Simulation summary

At the DFT-r2SCAN level, AgIn in Pmmn, no. 59 shows an imaginary part of the interband dielectric function at 0.5 eV of 74, an imaginary part of the interband dielectric function at 0.75 eV of 87, an imaginary part of the interband dielectric function at 1 eV of 78, an imaginary part of the interband dielectric function at 1.25 eV of 51, an imaginary part of the interband dielectric function at 1.5 eV of 31 and an imaginary part of the interband dielectric function at 2 eV of 19.

According to DFT-r2SCAN, BaCuAlGe2 in I-4m2, no. 119 has an imaginary part of the interband dielectric function at 3 eV of 16 and an imaginary part of the interband dielectric function at 5 eV of 8.0.

According to DFT-r2SCAN, AgZn2Ga in R3m has an imaginary part of the interband dielectric function at 3 eV of 10 and an imaginary part of the interband dielectric function at 5 eV of 2.2.

At the DFT-r2SCAN level, CrFeB2 in Amm2, no. 38 shows an imaginary part of the interband dielectric function at 3 eV of 15 and an imaginary part of the interband dielectric function at 5 eV of 10.

According to r²SCAN+rVV10, Pd2IrTe6 in C2/m, no. 12 has an imaginary part of the interband dielectric function at 0.5 eV of 31, an imaginary part of the interband dielectric function at 0.75 eV of 27, an imaginary part of the interband dielectric function at 1 eV of 24, an imaginary part of the interband dielectric function at 1.25 eV of 27, an imaginary part of the interband dielectric function at 1.5 eV of 26 and an imaginary part of the interband dielectric function at 2 eV of 16.

According to DFT-r2SCAN, La2CS in R-3m has an imaginary part of the interband dielectric function at 0.5 eV of 9.5, an imaginary part of the interband dielectric function at 0.75 eV of 8.9, an imaginary part of the interband dielectric function at 1 eV of 7.9, an imaginary part of the interband dielectric function at 1.25 eV of 7.2, an imaginary part of the interband dielectric function at 1.5 eV of 6.8 and an imaginary part of the interband dielectric function at 2 eV of 5.7.

At the DFT-r2SCAN level, ZrPdAl in Cmcm shows an imaginary part of the interband dielectric function at 3 eV of 13 and an imaginary part of the interband dielectric function at 5 eV of 10.

According to DFT-r2SCAN, Sc2ZrNi4Ge2Si2 in Immm, no. 71 has an imaginary part of the interband dielectric function at 3 eV of 13 and an imaginary part of the interband dielectric function at 5 eV of 10.

At the DFT-r2SCAN level, Mn5SiP2 in Immm shows an imaginary part of the interband dielectric function at 0.5 eV of 68, an imaginary part of the interband dielectric function at 0.75 eV of 46, an imaginary part of the interband dielectric function at 1 eV of 34, an imaginary part of the interband dielectric function at 1.25 eV of 27, an imaginary part of the interband dielectric function at 1.5 eV of 21 and an imaginary part of the interband dielectric function at 2 eV of 18.

At the DFT-r2SCAN level, LiCaSi2 in Pnma shows an imaginary part of the interband dielectric function at 3 eV of 12 and an imaginary part of the interband dielectric function at 5 eV of 8.5.

At the DFT-r2SCAN level, NbCoAl in P-62m, no. 189 shows an imaginary part of the interband dielectric function at 3 eV of 26 and an imaginary part of the interband dielectric function at 5 eV of 8.5.

According to DFT-r2SCAN, Sr3Pt2Sn7 in Cmmm, no. 65 has an imaginary part of the interband dielectric function at 3 eV of 14 and an imaginary part of the interband dielectric function at 5 eV of 5.8.

According to DFT-r2SCAN, Ca2SnN2 in Cmce, no. 64 has an imaginary part of the interband dielectric function at 0.5 eV of 6.8, an imaginary part of the interband dielectric function at 0.75 eV of 2.0, an imaginary part of the interband dielectric function at 1 eV of 0.81, an imaginary part of the interband dielectric function at 1.25 eV of 0.72, an imaginary part of the interband dielectric function at 1.5 eV of 1.3 and an imaginary part of the interband dielectric function at 2 eV of 1.5.

At the DFT-r2SCAN level, TaW2MnB4 in Pmm2, no. 25 shows an imaginary part of the interband dielectric function at 3 eV of 15 and an imaginary part of the interband dielectric function at 5 eV of 13.

According to DFT-r2SCAN, HfNb2In in Imm2, no. 44 has an imaginary part of the interband dielectric function at 0.5 eV of 71, an imaginary part of the interband dielectric function at 0.75 eV of 42, an imaginary part of the interband dielectric function at 1 eV of 38, an imaginary part of the interband dielectric function at 1.25 eV of 34, an imaginary part of the interband dielectric function at 1.5 eV of 35 and an imaginary part of the interband dielectric function at 2 eV of 20.

At the DFT-r2SCAN level, Rh6Ir2Pt in C2/m shows an imaginary part of the interband dielectric function at 0.5 eV of 176, an imaginary part of the interband dielectric function at 0.75 eV of 82, an imaginary part of the interband dielectric function at 1 eV of 59, an imaginary part of the interband dielectric function at 1.25 eV of 52, an imaginary part of the interband dielectric function at 1.5 eV of 46 and an imaginary part of the interband dielectric function at 2 eV of 32.